We ran HSE06 on barium chromate(V) (Ba3Cr2O8) (R-3m) (+2.25% biaxial strain in the (10-10) plane) and found that its largest single-site spin moment (m_max) is 0.771 μB.